First-principles data

HSE06 gives Mn on Mg's site in MgO (Fm-3m) (charge +1, spin 2, about D4h symmetry, nucleus: Mg with 6 O at 2.07 to 2.11 Å, 4.24 Å from the atom with the most spin, mean of 2 alike) (remark: the isotropic part lacks core polarization) an A<sub>iso</sub>(²⁵Mg) of -0.57 MHz and an anisotropic ²⁵Mg hyperfine coupling constant b (A∥ = a + 2b) of -0.11 MHz.